Computed values

PET-OMat-S (machine-learned potential) gives NiPtTe2 (P-3m1) a lowest optical phonon at the zone centre (negative if imaginary) of 52.17 cm⁻¹.

DFT-LDA gives zinc-blende InAs (F-43m) (-1.5% uniaxial strain along [111]) a lowest optical phonon at the zone centre (negative if imaginary) of 217.2 cm⁻¹.

PET-MAD-S 1.6 (machine-learned potential) predicts that cubic HgScGe (F4̄3m) has a lowest optical phonon at the zone centre (negative if imaginary) of 137.9 cm⁻¹.

DFT (PBEsol) predicts that rhombohedral ordered Hg₀.₅Mg₀.₅Se₀.₅Te₀.₅ (R3m) (under +6.75% shear between [112̄0] and [0001]) has a lowest optical phonon at the zone centre (negative if imaginary) of 28.25 cm⁻¹.